Simulation summary

r2SCAN+D3(BJ)+SOC predicts that monoclinic Ag2 Li3 Lu1 (C2/m, #12) (remark: doubtful: it includes the strain energy of another functional's geometry) has an enthalpy of mixing ΔH<sub>mix</sub> from the C2/m end members LuAg<sub>5</sub> and LuLi<sub>5</sub> of -93.57 meV atom⁻¹.

PBEsol predicts that hexagonal Ag1 Li4 Lu1 (P6/mmm, #191) (remark: doubtful: the cell and its end members may not have kept one structure) has an enthalpy of mixing ΔH<sub>mix</sub> from the C2/m end members LuAg<sub>5</sub> and LuLi<sub>5</sub> of -49.49 meV atom⁻¹.